## orthorhombic SnSr2Se3 (Immm)
HSE06+SOC results
thermoelectric power of the undoped crystal parallel to the a axis at 900 K: -533 μV K⁻¹
undoped thermopower at 900 K with ∇T along b: -339 μV K⁻¹
Seebeck coefficient along c at zero doping and T = 900 K: 271 μV K⁻¹

## monoclinic lanthanum orthoniobate (P2/c), holes in the valence band
r²SCAN+SOC results
thermopower S with 1e+18 carriers/cm³ at 600 K: 741 μV K⁻¹
thermopower S with 1e+19 carriers/cm³ at 600 K: 543 μV K⁻¹
thermopower S with 1e+20 carriers/cm³ at 600 K: 348 μV K⁻¹
thermopower S with 1e+21 carriers/cm³ at 600 K: 170 μV K⁻¹

## tetragonal InCuSr2O3S (P4/nmm)
hybrid DFT (HSE06) results
electronic contribution to the dielectric constant: 4.54
refractive index: 2.13
n_max − n_min: 0.083
electronic zero-frequency reflectivity R(0): 0.131
electronic contribution to the polarizability: 16.8 Å³ per formula unit

## rhombohedral Sb2TeSe2 (R3m), holes in the valence band
HSE06+SOC results
maximum power factor per unit relaxation time (PF/τ) at room temperature: 23 ×10¹⁰ W/(m K² s)
maximum power factor per unit relaxation time (PF/τ) at 600 K: 53 ×10¹⁰ W/(m K² s)
maximum power factor per unit relaxation time (PF/τ) at 900 K: 84 ×10¹⁰ W/(m K² s)

## PrB3O6 (C2/c), at 300 K
DFT (r2SCAN) results
median mean free path Λ of thermal energy carriers: 18 nm
thermal-conductivity-weighted median phonon group velocity: 3.5 km s⁻¹
median heat-carrier lifetime: 5.1 ps

## rhombohedral barium fluorogermanate (R-3m), holes in the valence band
r²SCAN+SOC results
thermopower S with 1e+18 carriers/cm³ at room temperature: 664 μV K⁻¹
thermopower S with 1e+19 carriers/cm³ at room temperature: 466 μV K⁻¹
thermopower S with 1e+20 carriers/cm³ at room temperature: 271 μV K⁻¹
thermopower S with 1e+21 carriers/cm³ at room temperature: 104 μV K⁻¹

## Pt2SnSi2 (P63/mmc)
DFT (r2SCAN) results
⟨v_F²⟩^(1/2): 0.98 ×10⁶ m/s
electron–phonon coupling-weighted log-average phonon energy ħω_log: 13 meV
α²F(ω)/ω-weighted RMS phonon energy: 21 meV
λ⟨ω²⟩: 180 meV²
phonon energy at which the cumulative electron-phonon coupling λ(ω) reaches half its total: 10 meV
maximum phonon energy: 46 meV

## Sr5Zr3F22 (P21212)
DFT (r2SCAN) results
remark: signs depend on the cell's orientation
piezoelectric stress coefficient e14: 0.00 C/m2
piezoelectric stress coefficient e25: -0.10 C/m2
piezoelectric stress coefficient e36: 0.06 C/m2

## tetragonal AlZn2AgTe4 (I-42m)
DFT (r2SCAN) results
r2SCAN+rVV10 band gap at room temperature: 1.48 eV

## monoclinic CuCaSrO3 (C2/m)
DFT (r2SCAN) results
remark: without LO-TO splitting
highest phonon wavenumber at q = 0 (without LO–TO splitting): 599 cm⁻¹

## triclinic Ca2N2Se (P-1)
r²SCAN and HSE06 results
highest polar LO phonon frequency: 413 cm⁻¹

## Ir(SO4)2 (C2/m)
r²SCAN+rVV10 results
net magnetic moment μ: 0.0 μB per atom